Calculated properties

| compound | space group | theory | low-frequency dielectric constant |
|---|---|---|---|
| rhombohedral Zn3B7O13Cl boracite | - | r²SCAN | 7.8 |
| strontium copper indium sulfide (SrCuInS3) | P21/m | r²SCAN | 16.4 |
| iridium antimonide (IrSb2) | P21/c | r²SCAN | 29.5 |
| potassium gallium oxide (K3GaO3) | C2/m | r²SCAN | 8.2 |